Computed values

rev-vdW-DF2 run on SnGeSeS (space group Pc) finished: SnGeS2–SnGeSe2 mixing energy (P21/c endmembers as reference) = 6.298 meV atom⁻¹